{"formula": "Ru9Nb2Ta", "sg": "P4/mmm, #123", "case": "neutral tantalum-on-niobium antisite, 24-atom cell, from the pure elements", "xc": "revPBE", "remark": "doubtful: it includes the strain energy of another functional's geometry", "formation energy E_f [eV]": -0.21}